Computed values

1. α-cristobalite SiO2(101) with 4.9 single silanols per nm², N atom (in C5H12CuNO; bonded to 3 C and Cu) of the adsorbed product of the step O-H* + Cu(dmap)2 → O-Cu(dmap)* + Hdmap (dmap = 1-dimethylamino-2-propoxo), coverage 0.61 per nm²: r2SCAN ΔSCF on r2SCAN+rVV10 geometries (remark: its lab check passed, but had no case like this; the product may have lower forms) N 1s core-level binding energy (CLBE, from the surface's pre-adsorption vacuum level, aligned to one measured peak) 406.34 eV